With r2SCAN ΔSCF, we obtain for Sn(Ga)–Zn(Ga) in monoclinic InGaZnO4 (P2/m) (Ga and Zn ordered in rows, charge 0, atom: O with 3 Zn at 1.99 to 2.05 Å and 1 Sn at 2.07 Å, 2.0 Å from the defect) (remark: such values missed their lab check) an O 1s BE shift referenced to the same crystallographic site in the pristine host of 0.15 eV, an O 1s BE shift referenced to the mean over O sites in the pristine host of 0.22 eV, an initial-state term of ΔEB(O 1s) (defective minus perfect crystal, same site) of 0.25 eV and a screening contribution to the O 1s binding-energy shift with respect to the corresponding site in the pristine crystal of -0.10 eV. Calculations on an O atom (bonded to C and Al, and to Si of the surface) of intact adsorbed AlMe2(OiPr) on amorphous SiO2 with 4.1 OH groups/nm² (at a coverage of 0.69/nm²) with HSE06 ΔSCF on r2SCAN+rVV10 geometries (remark: not checked against measurements; one small patch, and a learned potential made the glass; the surface is metastable, as it has a lower form; at best metastable, as a reacted form is lower) yield an O 1s binding energy shift relative to O bonded to C and Al in gas-phase AlMe2(OiPr) of 1.96 eV.